Calculated properties

When LiY4Al3 (space group Im-3m) is calculated with r²SCAN, the width of the photon-energy interval showing hyperbolic behaviour is 0.00 eV, the chroma is 4, the CIE L* is 78, the red–green coordinate a* is 3, the b* component in CIE L*a*b* color space is -1 and the lowest principal plasma energy is 3.64 eV.
We ran r²SCAN on L21 Co2VAl and found that its width of the photon-energy interval showing hyperbolic behaviour is 0.00 eV, its chroma is 5, its CIE L* is 85, its red–green coordinate a* is -5, its b* component in CIE L*a*b* color space is -1 and its lowest principal plasma energy is 2.75 eV.
When Nb2RuB2 (space group P4/mnc) is calculated with r²SCAN, the width of the photon-energy interval showing hyperbolic behaviour is 0.00 eV, the chroma is 2, the CIE L* is 77, the red–green coordinate a* is 2, the b* component in CIE L*a*b* color space is 1 and the lowest principal plasma energy is 3.07 eV.
When the scandium rhodium silicide Sc3RhSi3 (space group Pnma, orthorhombic) is calculated with r²SCAN, the width of the photon-energy interval showing hyperbolic behaviour is 0.00 eV, the chroma is 0.0, the CIE L* is 73.8, the red–green coordinate a* is 0.00, the b* component in CIE L*a*b* color space is 0.0 and the lowest principal plasma energy is 1.63 eV.
When HfNb2C (space group Cmmm) is calculated with r²SCAN, the width of the photon-energy interval showing hyperbolic behaviour is 0.00 eV, the chroma is 2, the CIE L* is 77.5, the red–green coordinate a* is 2, the b* component in CIE L*a*b* color space is 1 and the lowest principal plasma energy is 3.05 eV.
We ran r²SCAN on the tantalum niobium carbide TaNb3C4 (space group Cmmm, orthorhombic) and found that its width of the photon-energy interval showing hyperbolic behaviour is 0.00 eV, its chroma is 15, its CIE L* is 72, its red–green coordinate a* is 3, its b* component in CIE L*a*b* color space is 14.6 and its lowest principal plasma energy is 6.82 eV.
When the Mn-Al compound Mn5Al (space group Cmmm, orthorhombic) is calculated with r²SCAN, the width of the photon-energy interval showing hyperbolic behaviour is 0.00 eV, the chroma is 3, the CIE L* is 77, the red–green coordinate a* is 1, the b* component in CIE L*a*b* color space is 3 and the lowest principal plasma energy is 3.51 eV.
We ran r²SCAN on the manganese iron silicide Mn3Fe2Si3 (space group P63/mcm, hexagonal) and found that its width of the photon-energy interval showing hyperbolic behaviour is 0.00 eV, its chroma is 2, its CIE L* is 76.9, its red–green coordinate a* is 1, its b* component in CIE L*a*b* color space is 2 and its lowest principal plasma energy is 2.67 eV.
We ran r²SCAN on the Pd-Zn compound Pd4Zn9 (space group I-42m, tetragonal) and found that its width of the photon-energy interval showing hyperbolic behaviour is 0.00 eV, its chroma is 4, its CIE L* is 79, its red–green coordinate a* is 1, its b* component in CIE L*a*b* color space is 4 and its lowest principal plasma energy is 4.68 eV.
When the Rh-Cu compound Rh5Cu (space group P4/mmm, tetragonal) is calculated with r²SCAN, the width of the photon-energy interval showing hyperbolic behaviour is 0.00 eV, the chroma is 3, the CIE L* is 91, the red–green coordinate a* is 0.00, the b* component in CIE L*a*b* color space is 3 and the lowest principal plasma energy is 6.43 eV.
When the Hf-Ti-Ir compound HfTiIr (space group I4mm, tetragonal) is calculated with r²SCAN, the width of the photon-energy interval showing hyperbolic behaviour is 0.00 eV, the chroma is 5, the CIE L* is 81.2, the red–green coordinate a* is -4, the b* component in CIE L*a*b* color space is 3 and the lowest principal plasma energy is 3.75 eV.
When the Ru-Cu-Zn compound RuCu2Zn5 (space group I4/mmm, tetragonal) is calculated with r²SCAN, the width of the photon-energy interval showing hyperbolic behaviour is 0.00 eV, the chroma is 2, the CIE L* is 78.5, the red–green coordinate a* is -1, the b* component in CIE L*a*b* color space is -1 and the lowest principal plasma energy is 5.09 eV.
We ran r²SCAN on the hafnium silicide Hf2Si (space group I4/mcm, tetragonal) and found that its width of the photon-energy interval showing hyperbolic behaviour is 0.00 eV, its chroma is 3, its CIE L* is 75, its red–green coordinate a* is 0.00, its b* component in CIE L*a*b* color space is 3 and its lowest principal plasma energy is 2.82 eV.
We ran r2SCAN+rVV10 on FeB-type HfSi (space group Pnma) and found that its width of the photon-energy interval showing hyperbolic behaviour is 0.00 eV, its chroma is 6, its CIE L* is 76, its red–green coordinate a* is 2, its b* component in CIE L*a*b* color space is 6 and its lowest principal plasma energy is 2.95 eV.
When the cobalt nickel silicide Co3NiSi8 (space group Pm-3m, cubic) is calculated with r²SCAN, the width of the photon-energy interval showing hyperbolic behaviour is 0.00 eV, the chroma is 12, the CIE L* is 61, the red–green coordinate a* is -2, the b* component in CIE L*a*b* color space is -12 and the lowest principal plasma energy is 5.96 eV.
When the La-Pd-Zn compound La3Pd4Zn7 (space group C2/m, monoclinic) is calculated with r²SCAN, the width of the photon-energy interval showing hyperbolic behaviour is 0.00 eV, the chroma is 9, the CIE L* is 82.4, the red–green coordinate a* is -1, the b* component in CIE L*a*b* color space is 9 and the lowest principal plasma energy is 2.85 eV.
We ran r²SCAN on the Ti-V-Co compound Ti5VCo4 (space group P4/mmm, tetragonal) and found that its width of the photon-energy interval showing hyperbolic behaviour is 0.00 eV, its chroma is 4, its CIE L* is 76, its red–green coordinate a* is 1, its b* component in CIE L*a*b* color space is -3 and its lowest principal plasma energy is 2.28 eV.
We ran r²SCAN on the zirconium ruthenium oxide Zr6RuO (space group P-1, triclinic) and found that its width of the photon-energy interval showing hyperbolic behaviour is 0.00 eV, its chroma is 2, its CIE L* is 79, its red–green coordinate a* is 0.00, its b* component in CIE L*a*b* color space is 2 and its lowest principal plasma energy is 2.05 eV.
We ran r²SCAN on TmTl7 (space group Fm-3m) and found that its width of the photon-energy interval showing hyperbolic behaviour is 0.00 eV, its chroma is 3, its CIE L* is 90, its red–green coordinate a* is 2, its b* component in CIE L*a*b* color space is 2 and its lowest principal plasma energy is 5.70 eV.
We ran r²SCAN on Y4MnGa12 (space group Im-3m) and found that its width of the photon-energy interval showing hyperbolic behaviour is 0.00 eV, its chroma is 1, its CIE L* is 82, its red–green coordinate a* is 0.00, its b* component in CIE L*a*b* color space is -1 and its lowest principal plasma energy is 3.97 eV.
We ran r²SCAN on Ni2BiS (space group Pmma) and found that its width of the photon-energy interval showing hyperbolic behaviour is 0.38 eV, its chroma is 7, its CIE L* is 71.7, its red–green coordinate a* is -3, its b* component in CIE L*a*b* color space is 6 and its lowest principal plasma energy is 1.78 eV.
When the Ba-Cu-Ga compound Ba2CuGa (space group R3m, rhombohedral) is calculated with r²SCAN, the width of the photon-energy interval showing hyperbolic behaviour is 0.00 eV, the chroma is 16, the CIE L* is 84, the red–green coordinate a* is -4, the b* component in CIE L*a*b* color space is 15 and the lowest principal plasma energy is 1.96 eV.
When the scandium niobium carbide ScNb2C3 (space group Pnma, orthorhombic) is calculated with r²SCAN, the width of the photon-energy interval showing hyperbolic behaviour is 0.00 eV, the chroma is 2, the CIE L* is 70, the red–green coordinate a* is -1, the b* component in CIE L*a*b* color space is -2 and the lowest principal plasma energy is 3.54 eV.
When Sc2SnSb (space group Cmcm) is calculated with r²SCAN, the width of the photon-energy interval showing hyperbolic behaviour is 0.00 eV, the chroma is 3, the CIE L* is 72.3, the red–green coordinate a* is 3, the b* component in CIE L*a*b* color space is -1 and the lowest principal plasma energy is 2.05 eV.
We ran r²SCAN on the Mn-Ir compound MnIr8 (space group I4/mmm, tetragonal) and found that its width of the photon-energy interval showing hyperbolic behaviour is 0.00 eV, its chroma is 0.0, its CIE L* is 88, its red–green coordinate a* is 0.00, its b* component in CIE L*a*b* color space is 0.0 and its lowest principal plasma energy is 5.66 eV.
We ran r²SCAN on γ-MoC (space group P-6m2) and found that its width of the photon-energy interval showing hyperbolic behaviour is 0.02 eV, its chroma is 5, its CIE L* is 75.6, its red–green coordinate a* is 1, its b* component in CIE L*a*b* color space is -5 and its lowest principal plasma energy is 3.76 eV.
We ran r²SCAN on Mg4Zr3 (space group R-3m) and found that its width of the photon-energy interval showing hyperbolic behaviour is 0.00 eV, its chroma is 3, its CIE L* is 88, its red–green coordinate a* is 1, its b* component in CIE L*a*b* color space is 2 and its lowest principal plasma energy is 2.06 eV.
We ran r2SCAN+rVV10 on YCuSb2 (space group P4/nmm) and found that its width of the photon-energy interval showing hyperbolic behaviour is 0.00 eV, its chroma is 2, its CIE L* is 75.2, its red–green coordinate a* is 2, its b* component in CIE L*a*b* color space is 0.0 and its lowest principal plasma energy is 2.27 eV.
When the Ti-Nb-Bi compound Ti2NbBi (space group P42/mmc, tetragonal) is calculated with r²SCAN, the width of the photon-energy interval showing hyperbolic behaviour is 0.00 eV, the chroma is 4, the CIE L* is 79, the red–green coordinate a* is 1, the b* component in CIE L*a*b* color space is 4 and the lowest principal plasma energy is 2.94 eV.
When the Th-Cu compound ThCu3 (space group P63/mmc, hexagonal) is calculated with r²SCAN, the width of the photon-energy interval showing hyperbolic behaviour is 0.00 eV, the chroma is 6, the CIE L* is 81, the red–green coordinate a* is 3, the b* component in CIE L*a*b* color space is 6 and the lowest principal plasma energy is 3.47 eV.
When Sc5Sn3 (space group P63/mcm) is calculated with r²SCAN, the width of the photon-energy interval showing hyperbolic behaviour is 0.00 eV, the chroma is 4, the CIE L* is 76, the red–green coordinate a* is 3, the b* component in CIE L*a*b* color space is 2 and the lowest principal plasma energy is 1.65 eV.
We ran r2SCAN+rVV10 on PbHgS (space group Cmme) and found that its width of the photon-energy interval showing hyperbolic behaviour is 0.00 eV, its chroma is 5, its CIE L* is 70.3, its red–green coordinate a* is 4, its b* component in CIE L*a*b* color space is -3 and its lowest principal plasma energy is 2.35 eV.